First-principles data

1. MnCo2NiGa4 (R-3m): r2SCAN meta-GGA nearest neighbours (Ni–Ga) 2.46 Å, nearest neighbours (Co–Ga) 2.48 Å, nearest neighbours (Mn–Ga) 2.55 Å
2. AgNp2I8 (C2/m): r²SCAN+rVV10 nearest neighbours (Ag–I) 2.86 Å, nearest neighbours (Np–I) 3.13 Å
3. cubic double perovskite Sr2MgTeO6: r2SCAN meta-GGA nearest neighbours (Te–O) 1.91 Å, nearest neighbours (Mg–O) 2.05 Å, nearest neighbours (Sr–O) 2.80 Å
4. Ti2Zn (Cmcm): r2SCAN meta-GGA nearest neighbours (Ti–Zn) 2.70 Å
5. EuIr2Ga8 (Pbam): r2SCAN meta-GGA nearest neighbours (Ir–Ga) 2.37 Å, nearest neighbours (Ga–Ga) 2.59 Å, nearest neighbours (Eu–Ga) 3.11 Å
6. Y2ZnTe (R-3m): r²SCAN+rVV10 nearest neighbours (Y–Zn) 2.95 Å, nearest neighbours (Y–Te) 3.07 Å
7. Ir2CuInB (P4/mmm): r2SCAN meta-GGA nearest neighbours (Cu–B) 2.03 Å, nearest neighbours (Ir–B) 2.06 Å, nearest neighbours (Ir–In) 2.89 Å
8. KPbVBr6 (P-31c): r²SCAN+U+rVV10 nearest neighbours (V–Br) 2.56 Å, nearest neighbours (Pb–Br) 3.01 Å, nearest neighbours (K–Br) 3.21 Å
9. Ti3Ta2Nb7 (Immm): r2SCAN meta-GGA nearest neighbours (Nb–Nb) 2.78 Å, nearest neighbours (Ta–Nb) 2.79 Å, nearest neighbours (Ti–Nb) 2.86 Å
10. Cs2SnBr5F (I4mm): r²SCAN+rVV10 nearest neighbours (Sn–F) 1.97 Å, nearest neighbours (Sn–Br) 2.62 Å, nearest neighbours (Cs–Br) 3.75 Å
11. Ni3CuGe2 (Imma): r2SCAN meta-GGA nearest neighbours (Ni–Ge) 2.35 Å, nearest neighbours (Cu–Cu) 2.53 Å
12. Cu4AuGa2 (Immm): r2SCAN meta-GGA nearest neighbours (Cu–Cu) 2.53 Å, nearest neighbours (Cu–Ga) 2.55 Å, nearest neighbours (Au–Ga) 2.69 Å
13. Ti4InGe7 (I-4m2): r2SCAN meta-GGA nearest neighbours (Ge–Ge) 2.58 Å, nearest neighbours (In–Ge) 2.63 Å, nearest neighbours (Ti–Ge) 2.67 Å
14. TiCo6Ga5 (Cmmm): r2SCAN meta-GGA nearest neighbours (Co–Ga) 2.47 Å, nearest neighbours (Ti–Co) 2.50 Å
15. ordered Ba0.5Sr0.5Mg2 (F-43m): r2SCAN meta-GGA nearest neighbours (Mg–Mg) 3.26 Å, nearest neighbours (Ba–Mg) 3.83 Å, nearest neighbours (Sr–Mg) 3.83 Å
16. ScHfGa2 (Amm2): r2SCAN meta-GGA nearest neighbours (Ga–Ga) 2.53 Å, nearest neighbours (Sc–Ga) 2.78 Å, nearest neighbours (Hf–Ga) 2.81 Å
17. VPd6Bi (P4/mmm): r2SCAN meta-GGA nearest neighbours (Pd–Pd) 2.73 Å, nearest neighbours (V–Pd) 2.73 Å, nearest neighbours (Pd–Bi) 2.82 Å
18. La2SnBi6 (C2/m): r²SCAN+rVV10 nearest neighbours (Bi–Bi) 3.01 Å, nearest neighbours (La–Sn) 3.32 Å
19. YMgZr2N (P4/mmm): r2SCAN meta-GGA nearest neighbours (Zr–N) 2.27 Å, nearest neighbours (Y–N) 2.41 Å, nearest neighbours (Y–Mg) 3.21 Å
20. C16H21NOTi (P-1): r²SCAN+rVV10 nearest neighbours (H–C) 1.08 Å, nearest neighbours (N–C) 1.36 Å, nearest neighbours (C–C) 1.38 Å, nearest neighbours (C–O) 1.38 Å, nearest neighbours (N–Ti) 1.99 Å
21. ordered HgTe0.8Se0.2 (R3m): r²SCAN+rVV10 nearest neighbours (Hg–Se) 2.66 Å, nearest neighbours (Hg–Te) 2.81 Å
22. K2VBr4Cl2 (C2/m): r²SCAN+U+rVV10 nearest neighbours (V–Cl) 2.25 Å, nearest neighbours (V–Br) 2.52 Å, nearest neighbours (K–Cl) 3.28 Å
23. Ho3Al2 (P42/mnm): r2SCAN meta-GGA nearest neighbours (Al–Al) 2.74 Å, nearest neighbours (Ho–Al) 3.05 Å
24. Sc2Au8Al (Immm): r2SCAN meta-GGA nearest neighbours (Au–Al) 2.50 Å, nearest neighbours (Au–Au) 2.82 Å, nearest neighbours (Sc–Au) 2.86 Å